Simulation summary

[r2SCAN+rVV10] monoclinic TaSb₂(001)/cubic KBr(110) junction: shortest film–substrate distance = 3.22 Å, potential step due to the interface dipole = 0.690 eV
[r2SCAN+rVV10] CrB-type NiB(111)/cubic CdF₂(110) junction: shortest film–substrate distance = 1.40 Å, potential step due to the interface dipole = 0.765 eV
[r2SCAN+rVV10] I4/mmm HfH2(101) on F-43m InSb(100): shortest film–substrate distance = 2.53 Å, potential step due to the interface dipole = -0.545 eV
[r2SCAN+rVV10] fcc Pt(100)/tetragonal LiOH(001) junction: shortest film–substrate distance = 2.11 Å, potential step due to the interface dipole = 2.68 eV
[r2SCAN+rVV10] fcc Au(110)/cubic In₂O₃(110) junction: shortest film–substrate distance = 2.20 Å, potential step due to the interface dipole = 0.319 eV
[r2SCAN+rVV10] fcc Au(100)/orthorhombic PdP₂O₆(010) junction: shortest film–substrate distance = 2.32 Å
[r2SCAN+rVV10] rhombohedral Ni₃C(01-12)/tetragonal SrWO₄(101) junction: shortest film–substrate distance = 1.91 Å, potential step due to the interface dipole = 2.43 eV
[r2SCAN+rVV10] body-centered tetragonal In(110)/trigonal SiO₂(01-11) junction: shortest film–substrate distance = 2.28 Å
[r2SCAN+rVV10] fcc Pd(111)/hexagonal WS₂(0001) junction: shortest film–substrate distance = 2.41 Å, potential step due to the interface dipole = 0.457 eV
[r2SCAN+rVV10] body-centered tetragonal In(101)/cubic BAs(110) junction, lattice match 3: shortest film–substrate distance = 2.33 Å, potential step due to the interface dipole = -1.27 eV
[r2SCAN+rVV10] cubic Ir(111)/rock-salt CdO(100) junction: shortest film–substrate distance = 2.24 Å, potential step due to the interface dipole = 1.58 eV
[r2SCAN+rVV10] P-3m1 Sc2C(10-10) on P63mc AlN(11-20), fit 2: shortest film–substrate distance = 2.12 Å, potential step due to the interface dipole = -0.681 eV
[r2SCAN+rVV10] cubic ScSb(100)/trirutile ZnSb₂O₆(100) junction: shortest film–substrate distance = 1.82 Å, potential step due to the interface dipole = -1.97 eV
[r2SCAN+rVV10] orthorhombic SrSn(010)/rhombohedral BaSnF₆(01-12) junction, lattice match 2: shortest film–substrate distance = 2.29 Å, potential step due to the interface dipole = -2.49 eV
[r2SCAN+rVV10] Pm-3m FeCo(110) on Pnma LaGaO3(001), fit 2: shortest film–substrate distance = 2.01 Å, potential step due to the interface dipole = 1.28 eV
[r2SCAN+rVV10] Fm-3m TaC(100) on Pm-3m BaSnO3(100): shortest film–substrate distance = 1.98 Å, potential step due to the interface dipole = 0.0808 eV
[r2SCAN+rVV10] orthorhombic SrSn(010)/hexagonal AlN(10-10) junction: shortest film–substrate distance = 2.43 Å, potential step due to the interface dipole = -1.52 eV
[r2SCAN+rVV10] Fm-3m Pt(111) on Fm-3m ZrO2(111), fit 2: shortest film–substrate distance = 2.08 Å, potential step due to the interface dipole = 0.961 eV
[r2SCAN+rVV10] tetragonal LaOCl(001)/cubic Cu₃TaSe₄(100) junction: shortest film–substrate distance = 2.35 Å
[r2SCAN+rVV10] monoclinic Ni₃Sn₄(001)/cubic BaZrO₃(100) junction: shortest film–substrate distance = 2.06 Å, potential step due to the interface dipole = 1.46 eV
[r2SCAN+rVV10] trigonal NiTe₂(0001)/cubic MgS(100) junction: shortest film–substrate distance = 3.34 Å, potential step due to the interface dipole = 0.194 eV
[r2SCAN+rVV10] Fm-3m Ag(100) on I41/amd LuPO4(110): shortest film–substrate distance = 2.42 Å, potential step due to the interface dipole = 0.158 eV
[r2SCAN+rVV10] cubic LiCl(100)/cubic Cu₃NbSe₄(100) junction: shortest film–substrate distance = 2.21 Å
[r2SCAN+rVV10] hexagonal Tm(0001)/hexagonal GaN(0001)B junction, lattice match 4: shortest film–substrate distance = 2.19 Å, potential step due to the interface dipole = -0.0746 eV